DFT results

θ-aluminum(III) oxide, V$_{\mathrm{Al}}$–N$_{\mathrm{O}}$ center, in its lowest form at each charge by DD-r2SCAN (remark: the supercell may bias an open shell's anisotropy; not checked against measurements) → rate of change of formation energy with (001) in-plane biaxial tensile strain at charge 0 92 meV/%, strain coefficient of the formation energy for uniaxial stress along [100], tension positive, charge state q = 0 40 meV/%